With LAK, we obtain for trigonal LaAl₂Ge₂ in P-3m1 (geometry optimized at the r²SCAN level) a ρλ along the a axis at constant λ of 13.6 ×10⁻¹⁶ Ω m², a c-axis ρ₀λ figure of merit in the constant-mean-free-path approximation of 81.3 ×10⁻¹⁶ Ω m² and a resistivity-mean free path product ρλ in the constant-λ approximation (from the orientationally averaged conductivity) of 18.9 ×10⁻¹⁶ Ω m².
With PBE0-D3(BJ) on r²SCAN+rVV10 geometries, we obtain for one He atom in SiO₂ glass of ordinary density modelled by the bond-switching method (bottleneck of one cell, ring = 8 Si + 8 O, d(bottleneck center–nearest atom) = 2.12 Å in the unperturbed host, guest–host d_min = 2.34 Å for He···O) (remark: the same calculation in r2SCAN+rVV10 missed its lab check on average over such films; the glass is a bond-switching model) an energy barrier for permeation from the gas phase to the highest saddle point on the most favourable path through the glass of 0.20 eV and a percolation barrier for diffusion through the glass, measured from the deepest site of 0.25 eV.
Calculations on the Ne–Rh pair (neutral atoms, isolated) (lowest of the calculated electronic states) with scalar-relativistic r²SCAN yield an energy of the next electron configuration found above the lowest at 0.2 Å separation of 0.13 eV, an energy of the next electron configuration found above the lowest at 0.45 Å separation of 0.33 eV, an energy of the next electron configuration found above the lowest at 0.6 Å separation of 0.53 eV, an energy of the next electron configuration found above the lowest at 1.1 Å separation of 0.80 eV, an energy of the next electron configuration found above the lowest at 1.2 Å separation of 0.40 eV and an energy of the next electron configuration found above the lowest at 1.3 Å separation of 0.08 eV.
With HSE06 on r²SCAN geometries, we obtain for an In atom (bonded to 6 O at 2.17 to 2.38 Å) in amorphous multicomponent oxide with In, Ga and Zn cations in a mole ratio of 5:1:6 (quenched structure 1, no defects) (remark: such values missed their lab check, which had only other elements; a learned potential made the glass) a QCC C_Q for In-115 of -170 MHz.
With PBE0-D3(BJ), we obtain for the gas-phase reaction TaO(OEt)3 → TaO(OEt)2 + OEt (remark: not checked against measurements) a bond dissociation enthalpy, ΔH_298 of 458.0 kJ/mol and a reaction entropy ΔSr (298 K, 1 bar) of 190 J/(mol K).
Calculations on an interstitial iodine atom in cubic Cu in Fm-3m (most stable site, I takes a site of Cu and pushes that atom out, I next to 13 Cu, host Cu displaced off the lattice sites, I taken from HI with release of H2) with RPBE on rescaled r²SCAN geometries (remark: not checked against measurements; the small cell strains the interstitial, raising its energy) yield a solution energy without ZPE correction of 5.70 eV and a ZPE-corrected solution energy (ZPE from r2SCAN) of 5.72 eV.
With one-shot HSE06 on r²SCAN+rVV10 orbitals and geometries, we obtain for a free-standing (0001) film of 10 cation layers cut from layered hexagonal (P63/mmc) GaN (indices based on a 3.3 × 3.3 × 4.7 Å unit cell, bare surfaces) (remark: not checked against measurements; the k-mesh can miss a band edge) a bulk-referenced electron affinity (average of the two surfaces) of 2.84 eV.
With rev-vdW-DF2, we obtain for In in place of one Al atom 5.4 Å below the Al-terminated Al3Ti(110) surface a height h of In above the top atoms of the bare surface of -5.31 angstrom, an off-site displacement of In of 0.04 angstrom, a nearest-neighbor In–Al distance of 2.77 angstrom, a nearest-neighbor In–Ti distance of 2.90 angstrom, a Bader effective charge of In of -1.04 e and a maximum host-atom displacement Δr_max of 0.11 angstrom.
With r2SCAN, we obtain for Si on Al's site in CuAu-ordered GaAlAs2 in P-4m2 (an ordered alloy) a Bader charge on Si for defect charge state q = +1 of 1.23 e.
With harmonic transition-state theory on rev-vdW-DF2, we obtain for cyclo[CCHCHCHCH]* + O* → cyclo[CCCHCHCH]* + OH* on Rh(211) (remark: this method missed its lab check on barriers) a log10 of the forward rate coefficient in s⁻¹ per surface site at 200 °C, for unit coverages of the reactants of -1.9, a log10 of the forward rate coefficient in s⁻¹ per surface site at 300 °C, for unit coverages of the reactants of 0.7, a log10 of the forward rate coefficient in s⁻¹ per surface site at 400 °C, for unit coverages of the reactants of 2.5 and a log10 of the reverse rate coefficient in s⁻¹ per surface site at 300 °C, for unit coverages of the reacting species of 1.6.
With PBE0-D3(BJ) on r²SCAN+rVV10 geometries, we obtain for one Ar atom in hydrogenated amorphous silicon carbonitride (SiCN:H) with 39% H (modelled as Si36N22C28H54) (at one cell's lowest site, centred 2.23 Å from the nearest atom of the undisturbed glass, closest contact Ar to H 2.72 Å) (remark: not checked against measurements; the glass is a bond-switching model) a solution energy E_sol (gas-phase reference, negative = bound) of -0.12 eV.
Calculations on a surface Ti atom (bonded to 8 Si, and to N of the adsorbate; level with the adsorbate-free surface's top heavy atom) beside intact adsorbed pyridine on clean (001) face of TiSi₂ in the C54 structure (0.64 nm⁻² coverage) with PBEsol ΔSCF on r²SCAN+rVV10 geometries (remark: its lab check passed, but had no case like this; the thin slab distorts; the surface is metastable, as it has a lower form; its calibration, in a metal, may not carry over) yield a Ti 2p3/2 BE (vs. EF, one-point calibration to experiment) of 453.91 eV.